DFT results

ZrSi₂ (Cmcm), Cr interstitial migration, unit cell chosen so that c < a < b; r2SCAN (remark: not checked against measurements); activation energy for migration within the (010) plane 3.30 eV; Em (3D), upper bound 5.81 eV; solution energy at the highest saddle point, relative to bulk Cr 3.87 eV
gallium zinc oxide (amorphous, 1 Ga per 5 Zn), Ga atom (bonded to 4 O; 3.59 Å from the defect) at interstitial H (charge -1; as H on metal; nearest metals Zn at 1.7 Å, Zn at 1.8 Å, Zn at 2.8 Å, Zn at 3.3 Å and Zn at 3.4 Å); HSE06 on r2SCAN geometries (remark: such values missed their lab check; a learned potential made the glass; usually not the lowest form at this charge); ⁷¹Ga quadrupolar coupling constant C_Q 8.1 MHz
non-crystalline In–Ga–Zn oxide with [In]:[Ga]:[Zn] = 1:3:6, 21 Ga atoms, undefected host, quenched structure no. 6; HSE06 on r2SCAN geometries (remark: such values missed their lab check; a learned potential made the glass); all-site mean magnitude of C_Q (eQV_zz/h) for ⁷¹Ga 19.2 MHz; ⟨abs(C_Q)⟩ of ⁷¹Ga over the 19 sites with 4 Ga–O bonds each 19.6 MHz
gallium zinc oxide (amorphous, 1 Ga per 1 Zn), H atom (neighbours Ga at 1.60 Å (which has 3 O), Zn at 1.77 Å (3 O); nearest O at 2.78 and 2.79 Å) at an O vacancy holding two H (charge +2; as one H on metal and a hydroxyl; the missing O was bonded to 2 Ga and 1 Zn; nearest metals Ga at 1.5 Å, Zn at 2.4 Å, Ga at 2.5 Å, Zn at 3.1 Å and Zn at 3.3 Å); r2SCAN (remark: such values missed their lab check, which had only other elements; a learned potential made the glass); electric quadrupole coupling constant C_Q of the ²H nucleus 0.077 MHz; quadrupolar asymmetry 0.30
sinoite (Si₂N₂O), (C_N + Al_Si) complex, charge 0, atom: Al with 1 O at 1.69 Å, 2 N at 1.81 to 1.83 Å and 1 C at 1.96 Å, part of the defect; r2SCAN ΔSCF (remark: such values missed their lab check, which had only other elements); initial-state component of the Al 2p XPS chemical shift, referenced to aluminum substituting for silicon in the -1 charge state 0.74 eV
homogeneous gas reaction in which RhCl(PF₃) oxidatively adds H₂S to afford RhH(SH)Cl(PF₃); r2SCAN-D4//ωB97X-D3(BJ) (remark: the same calculation in ωB97M-V missed its lab check on activation energies; part of the path wasn't followed, so the barrier may be higher); enthalpy change from the separated reactants to the singlet activated complex at 298 K -133.7 kJ mol⁻¹
hydroxylated (0001) surface of α-Al₂O₃ with a bridging OH density of 15.3 nm⁻², surface O atom (bonded to 2 Al, and to Hf of the adsorbate; accepting an H bond from O; level with the adsorbate-free surface's top heavy atom) beside the adsorbed product of the step O-H* + HfI4 → O-HfI3* + HI, adsorption density 0.73 nm⁻²; PBEsol ΔSCF on r2SCAN+rVV10 geometries (remark: its lab check passed, but had no case like this; the product may have lower forms); XPS chemical shift of O 1s from the substrate component -0.07 eV
monoclinic ZrO₂ (P2₁/c), (Fᵢ + Cl_O) complex, ground-state configuration in each charge state; HSE06 (remark: the supercell may bias an open shell's anisotropy; not checked against measurements); lowest eigenvalue of the elastic dipole tensor in charge state -1, with the Fermi level at the VBM (positive for lattice expansion) 9.2 eV; median eigenvalue of Pij for q = -1 and EF = Ev (positive = lattice expansion) 12.2 eV; highest principal component of the elastic dipole tensor, P_max (charge state -1, Fermi level at the valence band maximum, positive for expansion of the host) 18.3 eV
bare β-Ga₂O₃ (010) surface, surface Ga atom (bonded to 5 O; 1.7 Å below the adsorbate-free surface's top heavy atom) beside reacted SiHMe3 (split into C3H9Si (on O) and H (on Ga)), adsorption density 0.73 nm⁻²; r2SCAN on r2SCAN+rVV10 geometries (remark: the surface is metastable, as it has a lower form; other products may be lower); ground-state partial charge on Ga from Bader analysis 1.93 e; Ga Bader charge (core-hole state, incl. hole charge) 2.32 e
zinc-blende GaAs (F-43m), Bi on Ga's site, charge 0, atom: Ga with 4 As at 2.42 to 2.46 Å, 4.1 Å from the defect; PBEsol ΔSCF on r2SCAN geometries (remark: such values missed their lab check, which had only other elements; one k-point can split like atoms by about 0.3 eV); Ga 2p XPS chemical shift relative to the defect-free host 0.00 eV
Aurivillius-phase SrBi₂Ta₂O₉ (Cmc2₁), C_Bi defect; DD-RSH-CAM; distance between C and its nearest neighbor O in the +1 charge state 1.24 Å; displacement of C from the lattice site in charge state +1 1.67 Å; distance between C and its nearest neighbor O in the -1 charge state 1.13 Å; displacement of C from the lattice site in charge state -1 0.25 Å
InAl3P4 (P-43m), Cr on In's site, an ordered alloy; DD-RSH-CAM; distance between Cr and its nearest neighbor P in the +1 charge state 2.40 Å; displacement of Cr from the lattice site in charge state +1 0.02 Å; distance between Cr and its nearest neighbor P in the 0 charge state 2.41 Å; displacement of Cr from the lattice site in charge state 0 0.11 Å; distance between Cr and its nearest neighbor P in the -1 charge state 2.46 Å; displacement of Cr from the lattice site in charge state -1 0.00 Å